{"compound": "pristine Au(111)", "system": "ordered monolayer of the carboxylic acid C7H5F9O2 (R-COOH → RCOO* + ½ H2, R = 1H,1H,2H,2H-perfluorohexyl)", "method": "optB88-vdW on rev-vdW-DF2 geometries", "remark": "not checked against measurements; without the herringbone reconstruction; a small difference, which magnifies errors", "reaction energy per added molecule (on going from 2.29 to 2.75 per nm², negative if favourable) [eV]": -0.1, "reaction energy per added molecule (on going from 2.75 to 3.43 per nm², negative if favourable) [eV]": -0.6}
{"compound": "reaction Cu(dmap)2* → Cu(dmap)* + dmap* on Al-terminated θ-CuAl2(001) precovered with 16.4 H per nm²", "system": "1.83 nm² cell, dmap: 1-dimethylamino-2-propoxide", "method": "optB88-vdW//rev-vdW-DF2", "remark": "the same calculation in rev-vdW-DF2 missed its lab check on clean surfaces' barriers; the surface itself rearranges; a bond is so stretched that an adsorbate may be little more than its pieces; the layer rearranges into a higher form than its reference, and a lower one may exist; an adsorbed state may be short-lived; it may split as it lands; may include a further rebuilding of the surface; the top lies below the separated reactants or products", "activation barrier from the adsorbed reactant [eV]": -0.01}
{"compound": "amorphous SiO_x (x = 1.75) in a supercell of composition Si40O70", "system": "one triplet O2 molecule, at one cell's bottleneck, in a ring of 7 Si and 6 O atoms, centred 2.34 Å from the nearest atom of the undisturbed glass, closest contact O to O 2.63 Å", "method": "r²SCAN+rVV10", "remark": "the glass is a bond-switching model; the search can miss sites where the gas takes an electron or reacts", "length of the hop over the barrier [Å]": 4.9, "largest net move of an atom of the glass in the hop over the barrier [Å]": 0.1, "barrier of that single hop from its shallower side (at coarser settings) [eV]": 0.41, "barrier of that single hop from its deeper side (at coarser settings) [eV]": 0.43}
{"compound": "rearranged form of amorphous HfO2 with F, then modified (O replaced by 2 F: 3.3 per nm²)", "system": "recoil ejection of HfF from the surface, simulated at 0 K in a 1.19 nm² cell, one trajectory: HfF (1 Hf-O and 5 Hf-F bonds to the surface, Hf 2.21 Å below the highest atom) kicked as a whole along the outward normal with 15.31 eV, the departing fragment being the kicked atoms plus any ligands held on them, less any that have broken away", "method": "r²SCAN molecular dynamics", "remark": "may be off, as the trajectory didn't conserve energy well; a learned potential made the glass", "kinetic energy of the departing fragment along the normal (at 140.55 fs) [eV]": 4.24, "kinetic energy of the departing fragment along the normal (at 164.54 fs) [eV]": 4.91, "kinetic energy of the departing fragment along the normal (at 188.53 fs) [eV]": 5.03, "kinetic energy of the departing fragment along the normal (at 209.53 fs) [eV]": 4.63, "kinetic energy of the departing fragment along the normal (at 236.53 fs) [eV]": 3.35}
{"compound": "reaction Co(tmeda)Cl2* → Co(tmeda)Cl* + Cl* on Co/Si-terminated CoSi(100) precovered with 3.8 I per nm²", "system": "1.56 nm² cell, tmeda: tetramethylethylenediamine", "method": "rev-vdW-DF2", "remark": "this method missed its lab check on clean surfaces' barriers; the search may have missed a lower arrangement of the layer; the clean surface was searched harder than the layer; it binds differently on the clean surface", "energy of the transition state less that on the clean surface, both relative to the gas [eV]": 1.41}
{"compound": "Ta(CH3)3Cl2 adsorbed on Al-terminated Al3Ta(110) precovered with 7.2 CH3 per nm²", "system": "1.4 nm² cell", "method": "rev-vdW-DF2", "remark": "this method missed its lab check on clean surfaces; the layer has a lower arrangement that the search missed", "adsorption energy (negative if bound) [eV]": -0.36}
{"compound": "single Zn atom adsorbed on clean TaC(100)", "method": "transition-state theory on RPBE with r²SCAN+rVV10's prefactor", "remark": "the same calculation in r2SCAN+rVV10 missed its lab check on barriers; only a scale, as the barrier is under 3 kT", "rate per path of hopping in the easiest direction (25 °C) [s⁻¹]": 5.6e+10, "rate per path of hopping in the easiest direction (100 °C) [s⁻¹]": 1e+11, "rate per path of hopping in the easiest direction (250 °C) [s⁻¹]": 2e+11, "rate per path of hopping in the easiest direction (400 °C) [s⁻¹]": 2.9e+11}
{"compound": "hydroxylated ZnO(10-10) surface of wurtzite with 3.0 terminal OH, 3.0 bridging OH and 3.0 H2O molecules per nm²", "system": "C atom (in C9H21O3Ti; bonded to 3 H and C; one of 6 alike) of the adsorbed product of the step O-H* + Ti(OiPr)4 → O-Ti(OiPr)3* + iPrOH, surface coverage 0.75 nm⁻²", "method": "r²SCAN ΔSCF on r²SCAN+rVV10 geometries", "remark": "its lab check passed, but had no case like this; the product may have lower forms", "core-level C 1s binding energy (from the vacuum level of the adsorbate-free surface, calibrated to one measured line) [eV]": 289.60}
{"compound": "zircon-type O4SiZr", "system": "oxygen divacancy (VO–VO), charge -3, spin 1/2, about C1 symmetry, nucleus: Zr with 6 O at 2.13 to 2.72 Å and 1 Zr at 3.09 Å, 3.09 Å from the atom with the most spin", "method": "PBEsol on HSE06 geometries", "net spin on the atom (in its Voronoi cell) [electrons]": 0.200}
{"compound": "amorphous 1:1:4 indium-gallium-zinc oxide", "system": "O atom (bonded to 1 In and 3 Zn; 3.31 Å from the defect) at an O vacancy (charge +2; the missing O was bonded to 1 In and 3 Zn; nearest metals Zn at 1.8 Å, Zn at 2.0 Å, Zn at 2.2 Å, In at 2.4 Å and Ga at 3.5 Å)", "method": "r²SCAN", "remark": "not checked against measurements; a learned potential made the glass; without the cell's charged background, about 0.2 eV higher per unit of positive charge; with the core hole its sign may differ", "initial-state O 1s binding-energy shift (relative to its element's mean in the defect-free film) [eV]": 0.23, "initial-state O 1s binding-energy shift (relative to the same atom without the defect) [eV]": 0.07}
{"compound": "amorphous In-Zn oxide (In:Zn = 1:3)", "system": "O atom (bonded to 1 In and 2 Zn at 1.93 to 2.09 Å), defect-free, quenched sample 7", "method": "r²SCAN with semicore states", "remark": "such values missed their lab check; a learned potential made the glass", "quadrupole coupling C_Q of ¹⁷O [MHz]": -3.38}
{"compound": "tetragonal SrTiO3", "space_group": "I4/mcm", "system": "La on Sr's site next to a vacancy of O, charge +3, on the O site with 2 Ti at 1.96 Å and 4 Sr at 2.67 to 2.85 Å", "method": "r²SCAN", "Bader charge of O (mean over 5 atoms 3.6 Å from the defect's centre) [e]": -1.30, "Bader charge of O (one atom 4.0 Å from the defect's centre) [e]": -1.30, "Bader charge of O (mean over 2 atoms 4.1 Å from the defect's centre) [e]": -1.25, "Bader charge of O (one atom 4.8 Å from the defect's centre) [e]": -1.28, "Bader charge of Sr (one atom 5.0 Å from the defect's centre) [e]": 1.64, "Bader charge of O (one atom 6.3 Å from the defect's centre) [e]": -1.28}
{"compound": "SiH3N(C(CH3)(NCH(CH3)2))(CH(CH3)2) adsorbed on Ni/Si-terminated NiSi(010) (axes b < a < c)", "method": "r²SCAN+rVV10//rev-vdW-DF2", "remark": "the same calculation in rev-vdW-DF2 missed its lab check; a lower, chelated state may have been missed", "adsorption energy (negative if bound) [eV]": -2.70, "formation energy (against CH4(g), NH3(g), SiH4(g) and H2(g)) [eV]": 4.69}
{"compound": "tetragonal (P42/nmc) Hf0.25Zr0.75O2 with Sc on 6.25% of the cation sites and compensating vacancies on 1.56% of the O sites", "system": "stress-free, one quasi-random Zr23Hf7Sc2O63 cell", "method": "HSE06 on r²SCAN+rVV10 geometries", "remark": "the same calculation in r2SCAN+rVV10 missed its lab check", "energy relative to the polar Pca21 phase [meV per formula unit]": 25.0}
{"compound": "reaction Ni(tmeda)Cl2* + H* → Ni(tmeda)Cl* + HCl* on Al-terminated Ni2Al3(10-11)", "system": "tmeda: tetramethylethylenediamine", "method": "rev-vdW-DF2", "remark": "this method puts whole depositions too far uphill", "reaction energy (each species adsorbed separately) [eV]": 1.61}
{"compound": "gas-phase dissociation Zr(NHMe)(NMe2)3⁺ → Zr(NMe2)3⁺ + NHMe", "method": "ωB97M-V//ωB97X-D3(BJ)", "remark": "not checked against measurements", "dissociation energy at 0 K [eV]": 2.36}